compound  symmetry  system  method  computed band gap [eV]
SrMg$_{3}$SnN$_{4}$  Cm  +0.75% biaxial strain in the (001) plane  GW (G₀W₀@HSE06)  2.49